Computed values

PET-OMat-S (machine-learned potential) gives Ru3Co in P-6m2, #187 ((0001)-plane biaxial strain: -2%) an elastic strain energy of 19.64 meV/atom and a mean in-plane normal stress in the tension-positive convention of -12.59 GPa.